Simulation summary

amorphous InGaZnO4 with 6.9 OH per nm², adsorbed product of the step O-In(acac)2* + H2O → O-In(OH)(acac)* + Hacac (earlier: In(acac)3 binds at O-H and loses acac as Hacac), coverage 0.86 per nm²
functional: r²SCAN on r²SCAN+rVV10 geometries
remark: one small patch, and a learned potential made the glass; the surface is metastable, as it has a lower form; the product may have lower forms
adsorbate-induced vacuum level shift relative to the adsorbate-free surface: 0.16 eV